DFT results

normal spinel magnesium aluminium oxide, tantalum-for-aluminum substitution | r²SCAN (remark: the spin is unsure) | μ_Ta in the PAW sphere at defect charge state q = -1: 1.80 μ_B